Calculated properties

We ran rev-vdW-DF2 on C3TaTi2 [P-3m1, no. 164] and found that its density of states within about 0.2 eV of the Fermi level is 0.257 states/eV per atom.

We ran DFT (PBEsol) on Al5N2P2Sb [R3m, no. 160] (uniaxial [11-20] strain of +2.25%) and found that its density of states within about 0.2 eV of the Fermi level is 0.211 states/eV per atom and its uniaxial stress, positive in tension is 2.373 GPa.

We ran DFT (r2SCAN) on InPd3 [Pm-3m, no. 221] ((111)-plane biaxial strain: +1.5%, cell clamped out of plane) and found that its density of states within about 0.2 eV of the Fermi level is 0.752 states/eV per atom, its mean Fermi velocity is 3.743 10⁵ m/s, its energy relative to the unstrained cell is 7.732 meV/atom and its mean in-plane stress, positive in tension is 4.938 GPa.

We ran DFT (PBEsol) on ScCuNiSn [F-43m] (on the lattice of ScPtNiSn) and found that its density of states within about 0.2 eV of the Fermi level is 0.447 states/eV per atom, its mean Fermi velocity is 4.347 10⁵ m/s, its largest spin moment on one atom is 0.000 μB, its Drude plasma energy (mean over directions) is 3.870 eV and its resistivity times mean free path, ρλ (mean over directions) is 15.54 10⁻¹⁶ Ω m².

We ran hybrid DFT (HSE06) on In5N4P [R3m, no. 160] (20 GPa) and found that its density of states within about 0.2 eV of the Fermi level is 0.056 states/eV per atom.

We ran rev-vdW-DF2 on NbSi6TaTi [P2, no. 3] and found that its density of states within about 0.2 eV of the Fermi level is 0.251 states/eV per atom.

We ran DFT (LDA) on MnGaGe [P4/nmm] and found that its density of states within about 0.2 eV of the Fermi level is 0.718 states/eV per atom, its spin polarisation near the Fermi level is -16.86 % and its largest spin moment on one atom is 2.105 μB. Experimentally, it has an ordered moment of 1.66 μB (Cu2Sb type, for Mn, M(I) site).

When Fe3Se4V [P-43m, no. 215] is calculated with vdW-DF-cx, the density of states within about 0.2 eV of the Fermi level is 1.034 states/eV per atom, the spin polarisation near the Fermi level is -65.52 % and the largest spin moment on one atom is 2.849 μB.